Computed values

compound, system, method, remark, lower limit of the base-10 logarithm of the rate of uptake on TiN(100) relative to that on Si3N4 at 150 °C, lower limit of the base-10 logarithm of the rate of uptake on TiN(100) relative to that on Si3N4 at 250 °C, lower limit of the base-10 logarithm of the rate of uptake on TiN(100) relative to that on Si3N4 at 350 °C, log10(r_TiN(100)/r_Si3N4) upper bound (150 °C), log10(r_TiN(100)/r_Si3N4) upper bound (250 °C), log10(r_TiN(100)/r_Si3N4) upper bound (350 °C)
bare TiN(100) versus amorphous Si3N4 with 4.3 NH2 and 4.3 NH per nm², "initial uptake of tricarbonyl(trimethylenemethane)ruthenium after the inhibitor thiophene (100 Pa; a full layer wherever it stays), precursor at 10 Pa", transition-state theory on rev-vdW-DF2//r2SCAN+rVV10 (no better than guessing on published processes), "this method missed its lab check on sticking probabilities; first steps on ideal surfaces, not a film's selectivity; one patch of a glass that a learned potential made; the limits are for a further step that takes 1 s or no time; the slab has a lower form; this approach missed its lab check on selectivity", 3.8, 0.6, -1.6, 13.7, 12.0, 9.7